Calculated properties

crystal	space group	system	method	remark	result	expt.
β-gallium(II) sulfide	-	2D form, 2 layers	revPBE+D3(BJ)	-	ionisation energy 5.92 eV	GaS (P63/mmc): ionisation energy 6.5 eV
ZrSeTe	P3m1	sheet, 2 layers	DFT-LDA	-	density of electronic states g(E) within roughly 0.2 eV on either side of the Fermi level 0.235 states/eV per atom	-
TiCoCuAl(110) slab	P4mm	5.9 Å film	RPBE	-	density of electronic states g(E) within roughly 0.2 eV on either side of the Fermi level 0.643 states/eV per atom	-
ordered W0.5Mo0.5Te2	Pmmn	-	r²SCAN+rVV10	-	theoretical electronic band gap 0.89 eV	-
K4HfCS6(010) slab	Imm2	5.7 Å film	HSE06@PBE	-	theoretical lowest direct band-gap energy E_dir 3.035 eV	-
ordered Ga0.8Al0.2P(100) slab	Imm2	3.9 Å film	r2SCAN meta-GGA	-	electron affinity (EA) 3.63 eV	-
Zr4Ti4N5	P-4m2	Pb substituting for Ti (site 1 of 2), 1 in 8	r2SCAN meta-GGA	-	ΔE_sub 2.20 eV	-
SnGe2N4	P21/m	-	HSEsol	doubtful: it includes the strain energy of another functional's geometry	ΔE_mix vs. P63/m Sn3N4 and P63/m Ge3N4 34.38 meV atom⁻¹	-
perovskite MgGeO3	Pnma	-	LAK	doubtful: it includes the strain energy of another functional's geometry	heat of formation -2.29 eV atom⁻¹	MgGeO3 (phase not stated): formation enthalpy -1208.3 kJ/mol (298 K)
ceria (CeO2)	Fm-3m	nitrogen dopant on an oxygen site (NO), 6.25% N	GGA-PBE	-	net spin magnetic moment per cell 1 μB; highest spin moment of any atom 0.415 μB	-
NaH	Fm-3m	(110) surface, 8.5 Å film	DFT-LDA	-	ionisation energy 3.95 eV	-
Zr2NbMoN4	Pmm2	-	GGA-PBE	-	density of electronic states g(E) within roughly 0.4 eV on either side of the Fermi level 0.383 states/eV per atom	-
CdTe	P3m1	Mg substituting for Cd, 1 in 18	PBE0@PBE	-	theoretical largest energy gap near the Fermi level 2.411 eV; theoretical highest occupied to lowest unoccupied eigenvalue gap 2.411 eV	undoped CdTe (β, F-43m): band gap 1.44 eV (300 K)
La2NiS4(100) slab	I4/mmm	4.7 Å film	GGA-PBE	-	nearest-neighbor distance averaged over all atoms 2.505 Å; slab thickness d between the centres of the outermost atoms 2.850 Å; minimum nearest-neighbour distance 2.135 Å	-
L11 NiCu	R-3m	(10-10) surface, 4.3 Å film	GGA-PBEsol	-	surface energy per unit area 2.31 J/m2	-
orthorhombic antimony selenide	-	-	rev-vdW-DF2	-	theoretical largest energy gap near the Fermi level 0.787 eV; theoretical highest occupied to lowest unoccupied eigenvalue gap 0.787 eV	band gap 1.2 eV (orthorhombic, 0 K, approximate)
MnZnS2	Cm	-	GGA-PBE	-	a 6.627 Å; b 3.879 Å; lattice parameter c 6.773 Å	-
hexagonal diplatinum silicide(10-10) slab	-	5.6 Å film	r2SCAN meta-GGA	-	work function 5.22 eV	Pt2Si (I4/mmm): work function 5.6 eV (approximate mid-value of reported values)
MoVS4	P-6m2	iron dopant on a vanadium site (Fe_V), 1 in 4	PBE+D3(BJ)	-	a 3.122 Å; lattice parameter c 11.82 Å; mean distance between the dopant and its 6 nearest neighbours 2.282 Å; volumetric strain based on volume per atom -1.324 %	-
In2BPSb2(11-20) slab	P3m1	8.4 Å film	PBE+D3(BJ)	doubtful: it includes the strain energy of another functional's geometry	surface energy per unit area 0.48 J/m2	-
Ba2CaMoO6	I4/m	lanthanum dopant on a barium site (LaBa), 1 in 6	GGA-PBE	-	ΔE_sub -0.60 eV	-
ordered SnS1.5Se0.5	Imm2	arsenic dopant on a sulfur site (AsS) (site 2 of 3), 1 in 12	GGA-PBE	doubtful	net spin magnetic moment per cell 0.333 μB; highest spin moment of any atom 0.165 μB	-
ordered NaBr0.5Cl0.5	P4/mmm	-	PBEsol+D3(BJ)	-	bulk modulus B 30 GPa	-
BaGa2As2	P21/c	(010) surface, 19.7 Å film	HSE06@PBE	-	theoretical electronic band gap 1.42 eV	-